Computed values

| formula | symmetry | theory | result |
|---|---|---|---|
| CdSnCl6 | No. 148 | DFT (r2SCAN) | shear modulus (Hill average) 15.98 GPa; Young's modulus (Hill average) 40.31 GPa; elastic constant C11 44.19 GPa; elastic constant C12 13.14 GPa; elastic constant C13 21.22 GPa |
| Pt5Cu | No. 123 | PET-OMat-S (machine-learned potential) | shear modulus (Hill average) 54.27 GPa; Young's modulus (Hill average) 150.3 GPa; elastic constant C11 332.0 GPa; elastic constant C12 141.4 GPa; elastic constant C13 193.1 GPa; elastic constant C33 248.4 GPa |
| CoPdSi2 | No. 4 | MACE-MPA-0 (machine-learned potential) | shear modulus (Hill average) 55.41 GPa; Young's modulus (Hill average) 152.0 GPa; Poisson's ratio (Hill average) 0.371; longitudinal speed of sound in a polycrystal 6.029 km/s; transverse speed of sound in a polycrystal 2.728 km/s; elastic Debye temperature 396.2 K |
| Ti4IrAl5 | No. 123 | MACE-MPA-0 (machine-learned potential) | shear modulus (Hill average) 70.84 GPa; Young's modulus (Hill average) 180.9 GPa; elastic constant C11 249.2 GPa; elastic constant C12 53.18 GPa; elastic constant C13 115.3 GPa; elastic constant C33 156.6 GPa |